| crystal | space group | functional | remark | directional harmonic mean hole mass ⟨1/mh*⟩⁻¹ [m_e] |
|---|---|---|---|---|
| monoclinic ordered AlTe0.25S0.75 | Cm, #8 | HSE06+D3(BJ) | doubtful | 0.397 |